Within SevenNet-l3i5 (machine-learned potential), the Nb(Ti) defect in D022 titanium trialuminide (1 out of 9) is found to have an energy of substitution of 0.03 eV. The Nb(Mo) defect in Mo1 S4 W1 [#187] (+2% biaxial strain in the (0001) plane, 1/4 doping) was studied in DFT (PBEsol) (remark: doubtful: it includes the strain energy of another functional's geometry), where its energy of substitution equals -0.70 eV. Within DFT-LDA, the Zr(Hf) defect in B1 hafnium(IV) carbide (1 out of 16) is found to have an energy of substitution of 0.24 eV. The Bi(Si) defect (next to 4 C) in C2 Ge1 Si2 Sn1 [#156] (1 out of 8) was studied in DFT (PBEsol), where its energy of substitution equals 2.08 eV. Within DFT-LDA, Ga substituting for Si (site 3 of 3) in GeSi3 [Pmma] (1 in 24) (remark: doubtful: it includes the strain energy of another functional's geometry) is found to have an energy of substitution of 0.64 eV. Within PBE+D3(BJ), the Bi(Se) defect in S1 Se1 Sn1 [#156] (-1.2% biaxial strain in the (0001) plane, 1/9 doping) (remark: doubtful) is found to have an energy of substitution of 1.55 eV. Within PBE+D3(BJ), the Br(Se) defect (site 1 of 7) in Mo3 S1 Se7 W1 [#156] (1 out of 21) is found to have an energy of substitution of 1.02 eV. Within DFT (r2SCAN), Al substituting for Ge (site 3 of 9) in SnGe3 [P3m1] (1 in 27) is found to have an energy of substitution of -0.06 eV. Within RPBE, the S(N) defect (next to 2 Al and 4 Ga) in Al2 Ga1 N3 [#139] (1 out of 15) (remark: doubtful: it includes the strain energy of another functional's geometry) is found to have an energy of substitution of 3.24 eV. Within DFT (r2SCAN), the As(Ge) defect in Ge3 Sn5 [#215] (1 out of 12) (remark: doubtful) is found to have an energy of substitution of 0.11 eV. The Mg(Sn) defect (site 2 of 4) in Ge1 Si10 Sn5 [#3] (1 out of 10) was studied in AM05 (remark: doubtful: it includes the strain energy of another functional's geometry), where its energy of substitution equals 1.12 eV. Within AM05, Si substituting for B in Mg3BN3 [P63/mmc] (1 in 8) (remark: doubtful: it includes the strain energy of another functional's geometry) is found to have an energy of substitution of 2.56 eV. Within DFT (PBE), the As(Te) defect (site 4 of 5) in Mo2 S1 Se2 Te5 W2 [#8] (1 out of 10) (remark: doubtful: it includes the strain energy of another functional's geometry) is found to have an energy of substitution of 0.47 eV. Within rVV10, Al substituting for Mo in WMoS2Te2 [Cm] (1 in 6) is found to have an energy of substitution of 2.36 eV. The P(S) defect in Pt1 S2 Se2 Ti1 [#164] (1 out of 8) was studied in rev-vdW-DF2, where its energy of substitution equals 1.64 eV. The Sb(Si) defect (site 2 of 3) in a sheet of H1 Si3 (1 out of 24) was studied in MACE-MPA-0 (machine-learned potential), where its energy of substitution equals 0.98 eV.